PBEsol run on hydroxylated m-HfO2(-111) surface (OH coverage: 2.3 nm⁻² terminal, 2.3 nm⁻² bridging), band of the antisymmetric C-H stretch of CH2 bonded to C and Ga (mixed with the antisymmetric C-H stretch of CH3 bonded to C; one mode per cell) at the reacting site after the step O-H* + GaEt3 → O-GaEt2* + C2H6, 1.3 nm² cell (remark: such values missed their lab check in r2SCAN+rVV10; the product may have lower forms) finished: harmonic wavenumber = 2983 cm-1
r2SCAN run on Ti2AlN (P63/mmc), MAX-phase structure, in tension along [0001], other stresses relaxed (remark: not checked against measurements) finished: engineering tensile strain at the peak stress = 20 %
optB88-vdW//rev-vdW-DF2 run on reaction PtF6* + H* → PtF5* + HF* on Si-terminated PtSi(011) (axes b < a < c) precovered with 2.5 H per nm², 1.58 nm² cell (remark: the same calculation in rev-vdW-DF2 missed its lab check on clean surfaces' barriers; it may split as it lands; a lower path, on which other bonds change too, may exist; the path may rise further; only an estimate, as no saddle converged; further bonds break past the saddle) finished: activation barrier from the separately adsorbed reactants = 1.12 eV
r2SCAN+rVV10 run on pristine Mo(110) slab, band of the skeletal bend at C bonded to three C and Ru (the 3rd highest in wavenumber of 3 such; 2 modes per cell) at the reacting site after the step Ru(dmbd)(CO)3 → Ru(dmbd)(CO)2* + CO* (dmbd = 2,3-dimethylbutadiene), 1.1 nm² cell (remark: not checked against measurements; the product may have lower forms) finished: infrared intensity (per cell, field normal to the surface) = 1.3 km/mol
DD-RSH-CAM run on ordered Ga0.125Al0.875N (Cm), Pt at the Ga position (Pt_Ga), an ordered alloy finished: distance from the Pt atom to its nearest neighbour, N (charge +3) = 1.90 Å, displacement of the Pt atom from the lattice site (charge +3) = 0.12 Å, distance from the Pt atom to its nearest neighbour, N (charge +2) = 1.96 Å, displacement of the Pt atom from the lattice site (charge +2) = 0.14 Å, distance from the Pt atom to its nearest neighbour, N (charge +1) = 2.00 Å, displacement of the Pt atom from the lattice site (charge +1) = 0.09 Å
transition-state theory on RPBE with r2SCAN+rVV10's prefactor run on a single Ir adatom on Ir(111) with a quarter monolayer of C (remark: not checked against measurements; the added element's arrangement is assumed) finished: rate per path of hopping in the easiest direction (25 °C) = 8.5e-15 s⁻¹, rate per path of hopping in the easiest direction (100 °C) = 2e-09 s⁻¹, rate per path of hopping in the easiest direction (250 °C) = 0.0027 s⁻¹, rate per path of hopping in the easiest direction (400 °C) = 6.8 s⁻¹
r2SCAN run on cubic SrTiO3, Be at the Ti position (Be_Ti) finished: distance from the Be atom to its nearest neighbour, O (charge +2) = 1.59 Å, displacement of the Be atom from the lattice site (charge +2) = 0.77 Å, distance from the Be atom to its nearest neighbour, O (charge -2) = 1.63 Å, displacement of the Be atom from the lattice site (charge -2) = 0.61 Å
PBE0-D3(BJ) on r2SCAN+rVV10 geometries run on Hf2Si2O5N2 (amorphous), one H2 molecule (remark: not checked against measurements; a learned potential made the glass; in some cells what the saddle joins is unconfirmed, or the barrier is only a lower bound for its path) finished: barrier to permeation (highest point of the easiest path through the glass, relative to the free gas, median over 5 cells) = 0.97 eV, barrier to diffusion (highest point of the easiest path through the glass, relative to the lowest site, median over 5 cells) = 1.12 eV
r2SCAN run on zinc-blende SiC, Cl at the C position (Cl_C), net spin 1 μB at charge +2 and 0 μB at charge +1 (remark: this method missed its lab check) finished: transition level above valence band (+2/+1) = 1.30 eV, transition level below conduction band (+2/+1) = 0.42 eV
rev-vdW-DF2 run on reaction 9 Cu(P(CH3)3)Cp(g) + 7 Al(CH3)3(g) → Cu9Al4(s) + 3 Al(CH3)2Cp(g) + 6 CpH(g) + 9 P(CH3)3(g) + 15/2 C2H4(g) + 9/2 H2(g) (remark: this method missed its lab check, putting depositions too far uphill) finished: electronic reaction energy = 0.78 eV, reaction free energy with each gas at 1 bar (200 °C) = -7.50 eV, reaction free energy with each gas at 1 bar (300 °C) = -8.98 eV, reaction free energy with each gas at 1 bar (400 °C) = -10.42 eV
rev-vdW-DF2 run on low-cristobalite SiO2(101) (NH2 coverage: 4.9 nm⁻²), band of the rock of NH2 bonded to Hf and Si (one mode per cell) at the reacting site after the step N-H* + Hf(NEtMe)4 → N-Hf(NEtMe)3* + HNEtMe, 1.6 nm² cell (remark: not checked against measurements; one of several forms of this termination; the product may have lower forms; less sure, as it couples to atoms that were held) finished: infrared intensity (per cell, field normal to the surface) = 1.5 km/mol
B3LYP-D4/C-PCM run on Si-Si bond oxidation of Si(OH)3-Si(SiH3)2GeH3 (SiGe cluster model) by peracetic acid in aqueous solution, 3 further explicit waters, etchant at 1 mol/L, multistep oxidation (remark: this method missed its lab check) finished: Gibbs energy rise at 25 °C (between the two points that set ωB97M-V's barrier) = 68.0 kJ/mol